DFT results

Formula, Symmetry, Case, Theory, Remark, Result, observed
lutetium lead niobium oxide LuPb2NbO6, "P4/mmm, no. 123", -, PBEsol, doubtful, hole mass (harmonic mean over directions) 0.798 m_e, -
molybdenum chromium oxide MoCrO6, "Amm2, no. 38", "(001) in-plane biaxial strain of +1.5%, no out-of-plane cell relaxation", LAK, -, hole mass (harmonic mean over directions) 1.592 m_e, -
ordered Hf0.5Ti0.5F4, "P2, no. 3", -, PBE+D3(BJ), doubtful, hole mass (harmonic mean over directions) 6.088 m_e, -
ordered WSe0.5Te1.5, "P-6m2, no. 187", "P3m1 configuration, 15% heteroatomic pairs", LDA, -, hole mass (harmonic mean over directions) 0.553 m_e, -
lanthanum yttrium scandium oxide La3YSc4O12, "Im-3m, no. 229", -, SCAN, -, hole mass (harmonic mean over directions) 0.729 m_e, -
lithium tantalum oxide Li3TaO4, "Pmn21, no. 31", [001] axis strained uniaxially by +0.5%, r2SCAN, doubtful, hole mass (harmonic mean over directions) 3.470 m_e, -
WMo2S4Se2, Cm, -, PBE+D3(BJ), -, hole mass (harmonic mean over directions) 0.736 m_e, -
cesium sulfide Cs2S3, "Cmc21, no. 36", -, LDA, -, hole mass (harmonic mean over directions) 2.378 m_e, -
KTlI2, P-3m1, -, PW91, -, hole mass (harmonic mean over directions) 1.093 m_e, -
Sc3C2Br, "P-3m1, no. 164", keeping the Sc3C2Cl lattice, WC, doubtful, hole mass (harmonic mean over directions) 0.591 m_e, -
ordered In0.5Al1.5O3, "R-3, no. 148", -, r²SCAN+D3(BJ)-ATM, doubtful, hole mass (harmonic mean over directions) 1.953 m_e, -
Na3SbS3, R3c, -, revPBE+D3(BJ), -, hole mass (harmonic mean over directions) 0.941 m_e, -
yttrium gallium aluminum nitride YGaAl2N4, "C2/m, no. 12", -, r2SCAN, doubtful, hole mass (harmonic mean over directions) 0.484 m_e, -
mercury chloride HgCl2, -, 2D sheet, r2SCAN, -, hole mass (harmonic mean over directions) 1.379 m_e, -
scandium indium nitride Sc5InN6, "C2/m, no. 12", -, PBE, -, hole mass (harmonic mean over directions) 0.509 m_e, -
HfSi5N8, "Pm, no. 6", -, PBE, -, hole mass (harmonic mean over directions) 1.199 m_e, -
barium mercury gallium oxide Ba2HgGa2O6, "R-3m, no. 166", -, PBEsol, doubtful, hole mass (harmonic mean over directions) 1.159 m_e, -
Ruddlesden-Popper ZrSr2O4, -, "(001) in-plane biaxial strain of +2.4%, no out-of-plane cell relaxation", RPBE, -, "hole mass (harmonic mean over directions) 1.604 m_e; energy relative to the unstrained cell 13.02 meV/atom; mean in-plane stress, positive in tension 5.344 GPa", -
SiGeP2O, "P21, no. 4", under biaxial strain of +1% in the (010) plane, PBEsol, -, "hole mass (harmonic mean over directions) 0.712 m_e; energy relative to the unstrained cell 1.110 meV/atom; mean in-plane stress, positive in tension 1.073 GPa", -
4H-SiC, -, [0001] axis strained uniaxially by +3%, PBE+D3(BJ), -, hole mass (harmonic mean over directions) 0.676 m_e, "unstrained SiC (4H, P63mc): hole mass 1 m_e (density-of-states)"
SnSi2O6, C2, -1% uniaxial strain along [001], PBEsol, -, "hole mass (harmonic mean over directions) 2.946 m_e; energy relative to the unstrained cell 0.351 meV/atom; uniaxial stress, positive in tension -0.613 GPa", -
ordered CuGa0.5Al0.5Te2, "I-4, no. 82", -, PBE, -, hole mass (harmonic mean over directions) 0.155 m_e, -
AlAgSSe, "R3m, no. 160", -, r²SCAN+D3(BJ), doubtful: the gap is so narrow that the bands may be inverted, hole mass (harmonic mean over directions) 0.374 m_e, -
Cu4ICl3, P-43m, -, LDA, -, hole mass (harmonic mean over directions) 0.533 m_e, -
NaMn2InTe4, I-42m, +1.5% uniaxial strain along [110], PBE, doubtful, hole mass (harmonic mean over directions) 1.382 m_e, -
ordered In0.5GaAl0.5O3, "R3, no. 146", under biaxial strain of +1.5% in the (0001) plane, PBE, -, "hole mass (harmonic mean over directions) 1.769 m_e; energy relative to the unstrained cell 5.743 meV/atom; mean in-plane stress, positive in tension 6.036 GPa", -
palladium bromide PdBr2, "C2/c, no. 15", -, PBE+D3(BJ), -, hole mass (harmonic mean over directions) 1.625 m_e, -
ordered Cd0.25Mg0.75S0.75Se0.25, "P3m1, no. 156", -, PBEsol, -, hole mass (harmonic mean over directions) 0.576 m_e; shear modulus (Hill average) 17.00 GPa; Young's modulus (Hill average) 46.34 GPa; elastic constant C11 80.88 GPa; elastic constant C12 48.43 GPa, -
Sr2ZnWO6, Fm-3m, at 2 GPa, PBE, doubtful, hole mass (harmonic mean over directions) 0.709 m_e, -
gallium aluminum nitride Ga5AlN6, "Cm, no. 8", "(001) in-plane biaxial strain of +3%, no out-of-plane cell relaxation", PBE, -, "hole mass (harmonic mean over directions) 0.398 m_e; energy relative to the unstrained cell 24.91 meV/atom; mean in-plane stress, positive in tension 10.92 GPa", -
mercury zinc selenide HgZn5Se6, "Pm, no. 6", -, LDA, -, hole mass (harmonic mean over directions) 0.189 m_e, -
cubic perovskite ZnRbF3, -, under biaxial strain of +1% in the (110) plane, PBEsol, doubtful, hole mass (harmonic mean over directions) 1.231 m_e, -